DFT results

When scandium germanide (Sc<sub>7</sub>Ge<sub>4</sub>) (C2/m, no. 12) is calculated with r²SCAN, the crystallographic density D<sub>x</sub> is 4.46 g/cm³, the E<sub>compound</sub> − E<sub>competing</sub> phases is 108 meV/atom, the atomisation energy per atom is 4.76 eV per atom and the DOS(E<sub>F</sub>) is 0.66 per eV per atom.
Experimentally, ZnO (Fm-3m) has a density of 6.91 g/cm³ (rock salt). Experimentally, ZnO (P63mc) has a cohesive energy of 3.8 eV per atom (heat of atomization, solid oxide). We ran r²SCAN on rock-salt zinc monoxide and found that its crystallographic density D<sub>x</sub> is 6.94 g/cm³, its E<sub>compound</sub> − E<sub>competing</sub> phases is 102 meV/atom and its atomisation energy per atom is 3.66 eV per atom.
Experimentally, BeB2 (phase not stated) has a density of 2.42 g/cm³ (pycnometry). When BeB<sub>2</sub> (beryllium diboride) (P-3m1, no. 164) is calculated with r²SCAN, the crystallographic density D<sub>x</sub> is 2.32 g/cm³, the atomisation energy per atom is 5.29 eV per atom and the DOS(E<sub>F</sub>) is 0.141 per eV per atom.
When cesium calcium chloride (Cs<sub>2</sub>CaCl<sub>4</sub>) (I4/mmm, no. 139) is calculated with r²SCAN, the crystallographic density D<sub>x</sub> is 2.97 g/cm³, the E<sub>compound</sub> − E<sub>competing</sub> phases is 0 meV/atom and the atomisation energy per atom is 3.74 eV per atom.
When Ti2Fe3Sb2 (R3m) is calculated with r²SCAN, the crystallographic density D<sub>x</sub> is 7.89 g/cm³, the E<sub>compound</sub> − E<sub>competing</sub> phases is 101 meV/atom, the atomisation energy per atom is 4.29 eV per atom and the DOS(E<sub>F</sub>) is 0.20 per eV per atom.
We ran r2SCAN+rVV10 on NaLa2FeO6 (P21/c) and found that its crystallographic density D<sub>x</sub> is 6.13 g/cm³, its E<sub>compound</sub> − E<sub>competing</sub> phases is -67 meV/atom and its atomisation energy per atom is 5.90 eV per atom.
We ran r²SCAN on SrRu2P2 (I4/mmm) and found that its crystallographic density D<sub>x</sub> is 6.35 g/cm³, its E<sub>compound</sub> − E<sub>competing</sub> phases is -221 meV/atom, its atomisation energy per atom is 5.28 eV per atom and its DOS(E<sub>F</sub>) is 0.31 per eV per atom.
When copper vanadium oxide (CuVO<sub>3</sub>) (R3c, no. 161) is calculated with r2SCAN+U, the crystallographic density D<sub>x</sub> is 5.37 g/cm³ and the E<sub>compound</sub> − E<sub>competing</sub> phases is 78 meV/atom.
When Sr16Ca7HfGeW7O48 (P1) is calculated with r2SCANh, the crystallographic density D<sub>x</sub> is 5.99 g/cm³.
When magnesium rhodium silver antimonide (Mg<sub>2</sub>RhAgSb<sub>2</sub>) (P2<sub>1</sub>/m, no. 11) is calculated with r2SCAN+rVV10, the crystallographic density D<sub>x</sub> is 6.80 g/cm³, the E<sub>compound</sub> − E<sub>competing</sub> phases is 92 meV/atom, the atomisation energy per atom is 3.40 eV per atom and the DOS(E<sub>F</sub>) is 0.34 per eV per atom.
We ran r²SCAN on Cs2NiPt3Ge4 (I212121) and found that its crystallographic density D<sub>x</sub> is 7.83 g/cm³, its E<sub>compound</sub> − E<sub>competing</sub> phases is 26 meV/atom, its atomisation energy per atom is 4.29 eV per atom and its DOS(E<sub>F</sub>) is 0.28 per eV per atom.
We ran HSE on Sc<sub>7</sub>ZrV<sub>7</sub>O<sub>32</sub>C (Fmm2, no. 42) and found that its crystallographic density D<sub>x</sub> is 3.91 g/cm³ and its E<sub>compound</sub> − E<sub>competing</sub> phases is 27 meV/atom.
When Al<sub>4</sub>CuPtNa<sub>2</sub>Ge<sub>2</sub> (I4/mmm, no. 139) is calculated with r²SCAN, the crystallographic density D<sub>x</sub> is 5.16 g/cm³, the atomisation energy per atom is 3.81 eV per atom and the DOS(E<sub>F</sub>) is 0.084 per eV per atom.
We ran r2SCAN+D4 on CdNH<sub>3</sub>F<sub>2</sub> (R3m, no. 160) and found that its crystallographic density D<sub>x</sub> is 4.10 g/cm³ and its E<sub>compound</sub> − E<sub>competing</sub> phases is 62 meV/atom.
We ran r²SCAN on palladium telluride (Pd<sub>7</sub>Te<sub>3</sub>) (C2/m, no. 12) and found that its crystallographic density D<sub>x</sub> is 10.45 g/cm³, its E<sub>compound</sub> − E<sub>competing</sub> phases is 102 meV/atom, its atomisation energy per atom is 3.77 eV per atom and its DOS(E<sub>F</sub>) is 0.58 per eV per atom.
We ran r²SCAN on ZrTeO<sub>4</sub> (P2<sub>1</sub>/c, no. 14) and found that its crystallographic density D<sub>x</sub> is 5.82 g/cm³, its E<sub>compound</sub> − E<sub>competing</sub> phases is 48 meV/atom and its atomisation energy per atom is 5.59 eV per atom.
When NbSc<sub>2</sub>Ba<sub>5</sub>O<sub>9</sub>Br<sub>2</sub> (P4mm, no. 99) is calculated with r²SCAN, the crystallographic density D<sub>x</sub> is 5.64 g/cm³, the E<sub>compound</sub> − E<sub>competing</sub> phases is 37 meV/atom, the atomisation energy per atom is 5.95 eV per atom and the DOS(E<sub>F</sub>) is 0.11 per eV per atom.
When GaAlSe2S (P-3m1) is calculated with r2SCAN+rVV10, the crystallographic density D<sub>x</sub> is 4.31 g/cm³, the E<sub>compound</sub> − E<sub>competing</sub> phases is 61 meV/atom and the atomisation energy per atom is 3.92 eV per atom.
When KLiCa<sub>2</sub>Mg<sub>2</sub>Mn<sub>2</sub>V<sub>2</sub>P<sub>6</sub>O<sub>24</sub> (P1, no. 1) is calculated with r2SCAN+U, the crystallographic density D<sub>x</sub> is 3.45 g/cm³ and the E<sub>compound</sub> − E<sub>competing</sub> phases is 23 meV/atom.
When MnFe3BTe2Cl2 (P3m1) is calculated with r²SCAN, the crystallographic density D<sub>x</sub> is 5.05 g/cm³, the E<sub>compound</sub> − E<sub>competing</sub> phases is 143 meV/atom, the atomisation energy per atom is 3.91 eV per atom and the DOS(E<sub>F</sub>) is 0.28 per eV per atom.
When Nb<sub>2</sub>Ta<sub>15</sub>Ti<sub>2</sub>Bi<sub>5</sub>O<sub>54</sub> (P1, no. 1) is calculated with r2SCANh, the crystallographic density D<sub>x</sub> is 8.36 g/cm³ and the E<sub>compound</sub> − E<sub>competing</sub> phases is 49 meV/atom.
We ran r²SCAN on SrRu2Al2B (P4/mmm) and found that its crystallographic density D<sub>x</sub> is 5.76 g/cm³, its E<sub>compound</sub> − E<sub>competing</sub> phases is 58 meV/atom, its atomisation energy per atom is 5.15 eV per atom and its DOS(E<sub>F</sub>) is 0.37 per eV per atom.
We ran r2SCAN+rVV10 on NaMo3Se3 (P63/m) and found that its crystallographic density D<sub>x</sub> is 6.28 g/cm³, its E<sub>compound</sub> − E<sub>competing</sub> phases is -28 meV/atom and its atomisation energy per atom is 4.61 eV per atom.
We ran r²SCAN on aluminum carbide (Al<sub>3</sub>C<sub>4</sub>) (P6<sub>3</sub>/mmc, no. 194) and found that its crystallographic density D<sub>x</sub> is 2.71 g/cm³, its E<sub>compound</sub> − E<sub>competing</sub> phases is 288 meV/atom, its atomisation energy per atom is 5.77 eV per atom and its DOS(E<sub>F</sub>) is 0.16 per eV per atom.
When molybdenum gallium germanide (MoGaGe) (Pnma, no. 62) is calculated with r²SCAN, the crystallographic density D<sub>x</sub> is 8.24 g/cm³, the atomisation energy per atom is 4.12 eV per atom and the DOS(E<sub>F</sub>) is 0.527 per eV per atom.
We ran r²SCAN on Sn<sub>2</sub>BiLa<sub>12</sub>KO<sub>24</sub> (R3, no. 146) and found that its crystallographic density D<sub>x</sub> is 5.90 g/cm³, its E<sub>compound</sub> − E<sub>competing</sub> phases is 123 meV/atom and its atomisation energy per atom is 6.23 eV per atom.
Measurements on SnS (Pnma) find a density of 5.197 g/cm³ (herzenbergite, GeS type, 298 K, X-ray diffraction). When alpha-stannous sulfide (Pnma, no. 62) is calculated with rev-vdW-DF2, the crystallographic density D<sub>x</sub> is 5.09 g/cm³ and the E<sub>compound</sub> − E<sub>competing</sub> phases is -123 meV/atom.
We ran r²SCAN on tungsten aluminum boride (W<sub>2</sub>AlB<sub>2</sub>) (I-4m2, no. 119) and found that its crystallographic density D<sub>x</sub> is 12.49 g/cm³, its E<sub>compound</sub> − E<sub>competing</sub> phases is 19 meV/atom, its atomisation energy per atom is 6.71 eV per atom and its DOS(E<sub>F</sub>) is 0.28 per eV per atom.
When MoSeS (molybdenum sulfoselenide) (P3m1, no. 156) is calculated with r2SCAN+rVV10, the crystallographic density D<sub>x</sub> is 5.92 g/cm³ and the atomisation energy per atom is 4.77 eV per atom.
When V<sub>3</sub>Cr<sub>2</sub>Sc<sub>3</sub>Co<sub>4</sub>O<sub>16</sub> (P1, no. 1) is calculated with r²SCAN, the crystallographic density D<sub>x</sub> is 4.80 g/cm³, the E<sub>compound</sub> − E<sub>competing</sub> phases is 67 meV/atom and the atomisation energy per atom is 5.96 eV per atom.
When AuCu3-type Pt<sub>3</sub>Y is calculated with r²SCAN, the crystallographic density D<sub>x</sub> is 16.28 g/cm³, the E<sub>compound</sub> − E<sub>competing</sub> phases is -60 meV/atom, the atomisation energy per atom is 6.35 eV per atom and the DOS(E<sub>F</sub>) is 0.72 per eV per atom.
When K3W5O15 (P4/mbm) is calculated with r²SCAN, the crystallographic density D<sub>x</sub> is 7.22 g/cm³, the E<sub>compound</sub> − E<sub>competing</sub> phases is -8 meV/atom, the atomisation energy per atom is 6.07 eV per atom and the DOS(E<sub>F</sub>) is 0.25 per eV per atom.